At the PBE level, the (010) surface plane of γ-Y₂Si₂O₇ (16.2 Å slab) shows an ionization potential of 6.54 eV.
At the PBE0@PBE level, a two-dimensional structure of GaIn₃Se₄ shows an ionization potential of 6.75 eV.
According to PBE+D3(BJ), a sheet of Hg3AsSe3SI in P63mc (1 layer) (remark: doubtful) has an ionization potential of 5.70 eV.
According to LDA, the (112̄0) surface plane of AlInP₂ in R3m, no. 160 (9.9 Å slab) has an ionization potential of 5.59 eV.
At the vdW-DF2 level, a sheet of BiSbTe3 shows an ionization potential of 5.33 eV.
According to HSE06+D3(BJ)-ATM, the (112̄0) surface plane of Zn₂SSe in P3m1, no. 156 (7.9 Å slab) has an ionization potential of 6.64 eV.
In experiments on SiO2 (amorphous), the ionisation energy is 9.4 eV. At the HSE06@PBE level, the (0001) surface plane of quartz (SiO₂) in P3₂21, no. 154 (7.3 Å slab) shows an ionization potential of 9.88 eV.
According to PBEsol, the (111) surface plane of diamond (C) (8.2 Å thick hydrogen-passivated film) has an ionization potential of 3.70 eV.
According to PBEsol+D3, the (010) surface plane of Cd₂SiO₄ in Pbam, no. 55 (14.6 Å slab) has an ionization potential of 5.15 eV.
At the LDA level, a two-dimensional structure of MoWS₂Se₂ in Cm, no. 8 (1L) shows an ionization potential of 5.70 eV.
According to LDA, a two-dimensional structure of MoWO₆ in Pm, no. 6 (N = 2 layers) (remark: doubtful) has an ionization potential of 9.07 eV.
According to HSE06@PBE, a two-dimensional structure of GaIn₅Se₆ in Cm, no. 8 (N = 2 layers) (remark: doubtful) has an ionization potential of 5.93 eV.
At the PBEsol level, the (010) surface plane of InCu₂ScO₄ in C2/m, no. 12 (8.1 Å slab) shows an ionization potential of 4.31 eV.
According to PBEsol, a two-dimensional structure of Bi₂S₂Se (remark: doubtful) has an ionization potential of 6.03 eV.
At the HSE06 level, a two-dimensional structure of SiGe₃H (outermost H replaced by F) shows an ionization potential of 7.57 eV.
According to PBEsol, the (112̄0) surface plane of SnNaN in P6₃mc, no. 186 (5.0 Å slab) has an ionization potential of 3.73 eV.
According to optB86b-vdW, a two-dimensional structure of GaInTe₂ in P6₃mc, no. 186 (N = 3 layers) (remark: doubtful) has an ionization potential of 4.88 eV.
At the PBE level, the (100) surface plane of PdBa₂O₃ in Immm, no. 71 (3.9 Å slab) shows an ionization potential of 1.74 eV.
At the HSE06 level, a two-dimensional structure of Sb₃GaSe₂S₂Te₂ (remark: doubtful) shows an ionization potential of 5.12 eV.
At the AM05 level, the (001) surface plane of c-Si (8.2 Å thick hydrogen-passivated film) shows an ionization potential of 5.08 eV.
At the PBE+D3(BJ) level, a two-dimensional structure of HfSSe in P3m1, no. 156 (N = 5 layers) shows an ionization potential of 5.67 eV.
In the lab, the (110) surface of GaAs (F-43m) shows an ionisation energy of 5.5 eV (zinc blende, single crystal, (110) face, cleaved in UHV). According to AM05, the (110) surface plane of zinc-blende GaAs (4.0 Å slab) has an ionization potential of 5.09 eV.
At the PBEsol level, the (110) surface plane of half-Heusler NiScSb (8.5 Å slab) shows an ionization potential of 3.90 eV.
According to r2SCAN, the (100) surface plane of Sc₂O₃ in C2/m, no. 12 (11.3 Å slab) has an ionization potential of 6.80 eV.
At the HSE06+D3(BJ) level, the (11-20) surface of HgCd2S2Se in P3m1 (6.3 Å film) shows an ionization potential of 6.24 eV.
According to rev-vdW-DF2, a sheet of SnSb2Te4 in R-3m (1 layer) has an ionization potential of 5.08 eV.
At the PBE level, the (101̄0) surface plane of Al₆SbAs₅ in P31m, no. 157 (12.2 Å slab) shows an ionization potential of 5.11 eV.
According to PBE+D4, the (001) surface plane of rock-salt SrO in Fm3̄m, no. 225 (15.4 Å slab) has an ionization potential of 3.54 eV.
At the PBE+D3(BJ) level, the (100) surface plane of monoclinic Ga₂O₃ (17.9 Å slab) shows an ionization potential of 7.15 eV.
According to HSE06@PBE, a two-dimensional structure of beta-InSe (1L) has an ionization potential of 6.43 eV.
Measurements on AlAs (F-43m) find an ionisation energy of 6 eV. At the r²SCAN+rVV10 level, the (110) surface of zinc-blende AlAs in F-43m (8.1 Å film) shows an ionization potential of 5.68 eV.
When AlN (P63mc) is measured, the ionisation energy is 9.5 eV (air-exposed epitaxial film, unchanged after sputter and anneal, synchrotron ARUPS). At the PBE0@PBE level, the (110) surface plane of 3C-AlN (6.2 Å slab) shows an ionization potential of 7.04 eV.